First-principles data

## triclinic HfGe15Te8Se8 in P1, triclinic
DFT (r2SCAN) results
net magnetic moment μ: 0.00 μB/atom

## orthorhombic CuBa4 in Cmce, orthorhombic
DFT (r2SCAN) results
net magnetic moment μ: 0.12 μB/atom

## cubic DyBa2SbO6 in Fm-3m, cubic
DFT (r2SCAN) results
remark: 4f moments left out
net magnetic moment μ: 0.00 μB/atom

## Ni2TiGe in Fm-3m
DFT (r2SCAN) results
net magnetic moment μ: 0.00 μB/atom

## orthorhombic Bi2AuRb in Cmcm, orthorhombic
r²SCAN+rVV10 results
net magnetic moment μ: 0.00 μB/atom

## Sc3CuO in Cmcm
DFT (r2SCAN) results
net magnetic moment μ: 0.00 μB/atom

## orthorhombic IrYbSb in Pnma, orthorhombic
DFT (r2SCAN) results
remark: the magnetic order is undecided
net magnetic moment μ: 0.09 μB/atom

## monoclinic NiNa2SiO4 in Pc, monoclinic
r²SCAN+U results
net magnetic moment μ: 0.00 μB/atom

## monoclinic ordered P2Te1.5Se1.5 in Cm, monoclinic
r²SCAN+rVV10 results
net magnetic moment μ: 0.00 μB/atom

## Cu3SiO4 in I-42m
r²SCAN+U+rVV10 results
net magnetic moment μ: 0.00 μB/atom

## tetragonal Mo2CeSi2C in P4/mmm, tetragonal
DFT (r2SCAN) results
net magnetic moment μ: 0.00 μB/atom

## Ba2Ag3In in Cm
DFT (r2SCAN) results
net magnetic moment μ: 0.00 μB/atom

## monoclinic VSbO5 in C2/c, monoclinic
r²SCANh results
net magnetic moment μ: 0.00 μB/atom

## columbite Nb2NiO6
r²SCAN+U results
remark: the magnetic order is undecided
net magnetic moment μ: 0.22 μB/atom

## triclinic ordered Sr0.5Ca1.5LaSbO6 in P1, triclinic
hybrid DFT (HSE06) results
net magnetic moment μ: 0.00 μB/atom

## hexagonal NbB2
r²SCAN+rVV10 results
net magnetic moment μ: 0.00 μB/atom

## orthorhombic Ni5LaSi3 in Cmcm, orthorhombic
DFT (r2SCAN) results
net magnetic moment μ: 0.00 μB/atom

## hexagonal Sc3SiN2 in P63/mmc, hexagonal
DFT-PBEsol results
net magnetic moment μ: 0.00 μB/atom

## orthorhombic In2SrS4 in Imma, orthorhombic
DFT (r2SCAN) results
net magnetic moment μ: 0.00 μB/atom

## tetragonal ordered Mg0.5Hg0.4375Zn0.0625SiAs2 in I-4, tetragonal
r²SCANh results
net magnetic moment μ: 0.00 μB/atom

## tetragonal PbAg3Se4 in I-42m, tetragonal
r²SCAN+rVV10 results
net magnetic moment μ: 0.00 μB/atom

## monoclinic RuIn36Te17Se18 in Cm, monoclinic
r²SCAN+rVV10 results
net magnetic moment μ: 0.00 μB/atom

## TiGeO4 in Cmmm
r²SCANh results
net magnetic moment μ: 0.00 μB/atom

## monoclinic BaTe2F10 in C2/c, monoclinic
r²SCAN+rVV10 results
net magnetic moment μ: 0.00 μB/atom